compound; space group; system; method; remark; electron effective mass [mₑ]; experiment
Y3Sc2InN6; P2/m; -; DFT (PBE); -; 0.26; -
K3InCl6; Fm-3m; at p = 3 GPa; LAK; -; 0.46; -
tetragonal LiInO2; -; +3% biaxial strain parallel to (001); PBEsol+D3(BJ); -; 0.31; -
rutile MnF2; P42/mnm; -; r2SCAN meta-GGA; -; 0.53; -
ScBiO3; Cc; -; r2SCAN+rVV10; -; 0.51; -
CdSnGe2O7; C2; -2.4% biaxial strain parallel to (001); DFT (PBEsol); -; 0.25; -
4H-SiC; P63mc; -1.5% biaxial strain parallel to (0001); PBE+D3; -; 0.35; unstrained SiC (4H, P63mc): electron mass = 0.4 m_e (per valley with 3 valleys, used for Richardson constant on (0001))
LiBiV4O12; P-1; -; r2SCAN meta-GGA; doubtful; 2.46; -
WMoTe4; P-6m2; ε_biax = -2.25% in the (0001) plane, all other strains zero; rev-vdW-DF2; -; 0.40; -
Sc2InAl2N5; I4/mmm; -2% uniaxial strain along [001]; DFT (PBEsol); -; 0.29; -
Si2GeO6; C222; +1% biaxial strain in the (001) plane; r2SCAN meta-GGA; -; 0.54; -
W2MoO9; Cmmm; ε_[010] = +2.4%, uniaxial; DFT (PBEsol); doubtful: the gap is so narrow that the bands may be inverted; 0.22; -
Sn4SiGe3N8; P1; lattice fixed to that of Zn4SiGe3N8; DFT (PBE); -; 0.55; -
CaTeO4; Cmcm; -; r2SCAN meta-GGA; -; 0.51; -
monoclinic LiYO2; -; -2.4% biaxial strain parallel to (001); vdW-DF-cx; -; 0.48; -
CuPt-ordered InGaP2; -; -0.75% biaxial strain parallel to (0001); DFT (PBE); -; 0.07; InGaP2 (partially ordered, R3m): electron mass = 0.08 m_e (film, from linear shift of interface free-electron to acceptor line in GaAs/InGaP2 heterostructure, magneto-photoluminescence)